DFT results

SrZnNi2F8 (space group Cmmm)
functional: r2SCAN+U
mean Bader charge (Sr): 1.72 e
mean Bader charge (Zn): 1.53 e
mean Bader charge (Ni): 1.51 e
mean Bader charge (F): -0.78 e